At the RPBE + dilute-defect thermodynamics level, a Hf interstitial (Hfᵢ) in orthorhombic HfSi₂ (space group Cmcm) (in an open site, not as a dumbbell, lowest such form found) (remark: not checked against measurements) shows an apparent activation energy of defect formation at 300 °C in the perfectly stoichiometric compound of 5.76 eV, an effective formation energy at 300 °C with 0.2 at.% excess Hf of 4.62 eV and an effective formation energy at 300 °C with 0.2 at.% excess Si of 6.32 eV.
According to RPBE + dilute-defect thermodynamics, interstitial Si in Zr2Si (space group I4/mcm) (in an open site, not as a dumbbell, lowest such form found) (remark: not checked against measurements) has an apparent activation energy of defect formation at 300 °C in the perfectly stoichiometric compound of 3.73 eV, an effective formation energy at 300 °C with 0.2 at.% excess Si of 2.19 eV and an effective formation energy at 300 °C with 0.2 at.% excess Zr of 5.85 eV.
At the PBEsol + dilute-defect thermodynamics level, a Mo interstitial (Moᵢ) in tetragonal Mo₅Si₃ (space group I4/mcm) (in an open site, not as a dumbbell, lowest such form found) (remark: not checked against measurements) shows an apparent activation energy of defect formation at 300 °C in the perfectly stoichiometric compound of 6.19 eV, an effective formation energy at 300 °C with 0.2 at.% excess Mo of 5.69 eV and an effective formation energy at 300 °C with 0.2 at.% excess Si of 6.71 eV.
According to r2SCAN + dilute-defect thermodynamics, Al_Ni–Ni_i defect pair in orthorhombic NiAl₃ (space group Pnma) (lowest such form found) (remark: not checked against measurements) has an apparent activation energy of defect formation at 300 °C in the perfectly stoichiometric compound of 2.02 eV, an effective formation energy at 300 °C with 0.2 at.% excess Al of 1.65 eV and an effective formation energy at 300 °C with 0.2 at.% excess Ni of 2.30 eV.
At the r2SCAN + dilute-defect thermodynamics level, a Si interstitial (Siᵢ) in orthorhombic TiSi₂ (space group Fddd) (in an open site, not as a dumbbell, lowest such form found, with a the shortest axis and c the longest) (remark: not checked against measurements) shows an apparent activation energy of defect formation at 300 °C in the perfectly stoichiometric compound of 2.37 eV, an effective formation energy at 300 °C with 0.2 at.% excess Si of 1.30 eV and an effective formation energy at 300 °C with 0.2 at.% excess Ti of 3.15 eV.
At the RPBE + dilute-defect thermodynamics level, Al on Ti's site in Al2Ti (space group Cmmm) (with the a axis shorter than b) (remark: not checked against measurements) shows an apparent activation energy of defect formation at 300 °C in the perfectly stoichiometric compound of 1.07 eV, an effective formation energy at 300 °C with 0.2 at.% excess Al of 0.00 eV and an effective formation energy at 300 °C with 0.2 at.% excess Ti of 2.14 eV.
According to r2SCAN + dilute-defect thermodynamics, Zr_Si–Si_i defect pair in orthorhombic ZrSi₂ (space group Cmcm) (lowest such form found) (remark: not checked against measurements) has an apparent activation energy of defect formation at 300 °C in the perfectly stoichiometric compound of 6.37 eV, an effective formation energy at 300 °C with 0.2 at.% excess Si of 7.47 eV and an effective formation energy at 300 °C with 0.2 at.% excess Zr of 4.17 eV.
At the r2SCAN + dilute-defect thermodynamics level, an Al interstitial (Alᵢ) in tetragonal Al₃Os₂ (space group I4/mmm) (Al-Al dumbbell on Al's site, oriented about ⟨010⟩) (remark: not checked against measurements; uses lower magnetic states in which it wasn't relaxed) shows an apparent activation energy of defect formation at 300 °C in the perfectly stoichiometric compound of 5.25 eV, an effective formation energy at 300 °C with 0.2 at.% excess Al of 4.72 eV and an effective formation energy at 300 °C with 0.2 at.% excess Os of 5.79 eV.
According to RPBE + dilute-defect thermodynamics, Si vacancy in Pd2Si (space group P-62m) (site of multiplicity 1 and symmetry -62m) (remark: the same calculation in r2SCAN missed its lab check on diffusion in compounds; the crystal distorts easily, so it may depend on the cell) has an apparent activation energy of defect formation at 300 °C in the perfectly stoichiometric compound of 1.72 eV, an effective formation energy at 300 °C with 0.2 at.% excess Pd of 0.76 eV and an effective formation energy at 300 °C with 0.2 at.% excess Si of 2.27 eV.
At the RPBE + dilute-defect thermodynamics level, an Al-on-Zr antisite defect (Al_{Zr}) in cubic AlZr₃ (space group Pm3̄m) (remark: not checked against measurements) shows an apparent activation energy of defect formation at 300 °C in the perfectly stoichiometric compound of 0.79 eV, an effective formation energy at 300 °C with 0.2 at.% excess Al of 0.00 eV and an effective formation energy at 300 °C with 0.2 at.% excess Zr of 1.58 eV.
At the PBEsol + dilute-defect thermodynamics level, a Si monovacancy (V_{Si}) in orthorhombic Ru₂Si (space group Pnma) (remark: the same calculation in r2SCAN missed its lab check on diffusion in compounds) shows an apparent activation energy of defect formation at 300 °C in the perfectly stoichiometric compound of 2.93 eV, an effective formation energy at 300 °C with 0.2 at.% excess Ru of 2.24 eV and an effective formation energy at 300 °C with 0.2 at.% excess Si of 3.62 eV.
At the RPBE + dilute-defect thermodynamics level, an Al interstitial (Alᵢ) in tetragonal TiAl₃ (space group I4/mmm) (Al-Al dumbbell on Al's site, oriented about ⟨001⟩, D022 structure) (remark: not checked against measurements) shows an apparent activation energy of defect formation at 300 °C in the perfectly stoichiometric compound of 2.13 eV, an effective formation energy at 300 °C with 0.2 at.% excess Al of 1.82 eV and an effective formation energy at 300 °C with 0.2 at.% excess Ti of 2.43 eV.
According to RPBE + dilute-defect thermodynamics, a Pd interstitial (Pdᵢ) in orthorhombic PdSi (space group Pnma) (in an open site, not as a dumbbell, lowest such form found) (remark: not checked against measurements) has an apparent activation energy of defect formation at 300 °C in the perfectly stoichiometric compound of 1.90 eV, an effective formation energy at 300 °C with 0.2 at.% excess Pd of 1.16 eV and an effective formation energy at 300 °C with 0.2 at.% excess Si of 2.54 eV.
According to PBEsol + dilute-defect thermodynamics, interstitial Al in IrAl (space group Pm-3m) (Al-Al dumbbell on Al's site, oriented about ⟨01-1⟩) (remark: not checked against measurements; pairs of vacancies form at almost no cost in this crystal) has an apparent activation energy of defect formation at 300 °C in the perfectly stoichiometric compound of 8.72 eV, an effective formation energy at 300 °C with 0.2 at.% excess Al of 8.61 eV and an effective formation energy at 300 °C with 0.2 at.% excess Ir of 8.83 eV.
At the PBEsol + dilute-defect thermodynamics level, a Ru-on-Al antisite defect (Ru_{Al}) in tetragonal Al₃Ru₂ (space group I4/mmm) (site of multiplicity 4 and symmetry 4mm) (remark: not checked against measurements; uses lower magnetic states in which it wasn't relaxed) shows an apparent activation energy of defect formation at 300 °C in the perfectly stoichiometric compound of 1.84 eV, an effective formation energy at 300 °C with 0.2 at.% excess Al of 3.68 eV and an effective formation energy at 300 °C with 0.2 at.% excess Ru of -0.01 eV.